- Cd3HgSe4 (Amm2): HSE06 density 6.079 g/cm³, mean distance to the nearest neighbour 2.663 Å, lattice constant a 4.356 Å, lattice constant b 8.702 Å, lattice constant c 12.30 Å, mean distance from the Se site to its 4 nearest neighbours 2.665 Å
- LiS<sub>2</sub>Tb (R-3m): PBEsol density 4.842 g/cm³, mean distance to the nearest neighbour 2.697 Å, lattice constant a 3.879 Å, lattice constant c 18.16 Å, mean distance from the Li site to its 6 nearest neighbours 2.692 Å
- Mo<sub>3</sub>Se<sub>5</sub>Te<sub>3</sub>V (P3m1): rVV10 density 6.690 g/cm³, mean distance to the nearest neighbour 2.618 Å, lattice constant a 3.461 Å, lattice constant c 26.70 Å, mean distance from the Mo site to its 6 nearest neighbours 2.657 Å
- B<sub>3</sub>Co<sub>2</sub> (P6<sub>3</sub>/mmc): r2SCAN density 6.288 g/cm³, mean distance to the nearest neighbour 1.946 Å, lattice constant a 2.856 Å, lattice constant c 11.23 Å, mean distance from the Co site to its 7 nearest neighbours 2.035 Å
- Be<sub>2</sub>Bi<sub>4</sub>GeSi (I-4): r2SCAN density 7.167 g/cm³, mean distance to the nearest neighbour 2.571 Å, lattice constant a 6.033 Å, lattice constant c 12.16 Å, mean distance from the Bi site to its 4 nearest neighbours 2.623 Å
- Ba<sub>2</sub>GeHfO<sub>6</sub> (P4/mmm): PBEsol density 7.760 g/cm³, mean distance to the nearest neighbour 2.139 Å, lattice constant a 4.093 Å, lattice constant c 7.941 Å, mean distance from the Hf site to its 6 nearest neighbours 2.067 Å
- Cu<sub>2</sub>SeTe<sub>2</sub> (C2/m): r2SCAN density 6.918 g/cm³, mean distance to the nearest neighbour 2.651 Å, lattice constant a 6.761 Å, lattice constant b 3.882 Å, lattice constant c 8.755 Å, β of the conventional cell 105.5 °
- ordered Rb0.75K0.25InBiH (R3m): HSE06 density 5.149 g/cm³, mean distance to the nearest neighbour 2.375 Å, lattice constant a 9.392 Å, lattice constant c 20.20 Å, mean distance from the Bi site to its 3 nearest neighbours 2.923 Å
- Cd<sub>3</sub>HgSe<sub>3</sub>Te (P3m1): r2SCAN density 6.141 g/cm³, mean distance to the nearest neighbour 2.686 Å, lattice constant a 4.421 Å, lattice constant c 14.41 Å, mean distance from the Cd site to its 4 nearest neighbours 2.691 Å
- CuFeGa<sub>2</sub> (P4/mmm): PBEsol density 8.680 g/cm³, mean distance to the nearest neighbour 2.534 Å, lattice constant a 3.947 Å, lattice constant c 3.179 Å, mean distance from the Cu site to its 8 nearest neighbours 2.534 Å
- C<sub>18</sub>H<sub>10</sub>Br<sub>2</sub>N<sub>2</sub>O<sub>4</sub> (P2<sub>1</sub>/c): rVV10 density 2.090 g/cm³, mean distance to the nearest neighbour 1.220 Å, lattice constant a 12.11 Å, lattice constant b 3.825 Å, lattice constant c 17.86 Å, β of the conventional cell 113.3 °
- NiPt<sub>5</sub>Si<sub>6</sub> (C2/m): PBEsol density 11.48 g/cm³, mean distance to the nearest neighbour 2.417 Å, lattice constant a 13.55 Å, lattice constant b 3.444 Å, lattice constant c 8.350 Å, β of the conventional cell 116.8 °
- vanadium(II) sulfide (VS) (I4<sub>1</sub>md): r2SCAN density 5.238 g/cm³, mean distance to the nearest neighbour 2.373 Å, lattice constant a 3.113 Å, lattice constant c 10.86 Å, mean distance from the V site to its 6 nearest neighbours 2.383 Å [observed: VS (phase not stated): density 4.89 g/cm³]
- NbReSe4 (Pm): r2SCAN+D3(BJ) density 7.920 g/cm³, mean distance to the nearest neighbour 2.523 Å, lattice constant a 5.762 Å, lattice constant b 3.329 Å, lattice constant c 6.795 Å, β of the conventional cell 106.9 °
- NaLa2TlSe3S (C2/m), C2/m order with 50% unlike pairs: HSE06 density 5.313 g/cm³, mean distance to the nearest neighbour 3.015 Å, lattice constant a 15.10 Å, lattice constant b 8.728 Å, lattice constant c 8.971 Å, β of the conventional cell 125.0 °
- Cu<sub>5</sub>Li<sub>4</sub> (I4/mmm): PBEsol density 5.261 g/cm³, mean distance to the nearest neighbour 2.486 Å, lattice constant a 7.575 Å, lattice constant c 3.801 Å, mean distance from the Li site to its 12 nearest neighbours 2.588 Å